Computed values

- diamond(111), with one H on each top C atom, after replacing 1.1 H per nm² by Cl, removal of one surface atom as CCl(g), 0.88 nm² cell: rev-vdW-DF2//r2SCAN+rVV10 (remark: not checked against measurements; an upper bound) energy cost of removal at the easiest site found, with any ligands abstracted from the surface 9.94 eV
- Ge(100)-(2×1) whose dimer atoms each bear one Cl, after 6.3 O per nm² have adsorbed, removal of one surface atom as GeCl(g), 1.28 nm² cell: HSE06//r2SCAN+rVV10 (remark: not checked against measurements; a rebuilt layer, which a real surface needn't reach; an upper bound) energy cost of removal at the easiest site found, with any ligands abstracted from the surface 3.04 eV
- Si(111) terminated with 1 ML F (one per top Si atom) and carrying an extra 1.7 F/nm², removal of one surface atom as SiF2(g), 1.15 nm² cell: rev-vdW-DF2//r2SCAN+rVV10 (remark: not checked against measurements; a rebuilt layer, which a real surface needn't reach; an upper bound) energy cost of removal at the easiest site found, with any ligands abstracted from the surface 2.11 eV
- H-passivated 4H-SiC(000-1), one H on each outermost C, after 2.0 H per nm² have been taken up, removal of one surface atom as SiH(g), 0.98 nm² cell: rev-vdW-DF2//r2SCAN+rVV10 (remark: not checked against measurements; a rebuilt layer, which a real surface needn't reach; an upper bound; on the hexagonally stacked one of this polytype's two terraces) energy cost of removal at the easiest site found, with any ligands abstracted from the surface 9.13 eV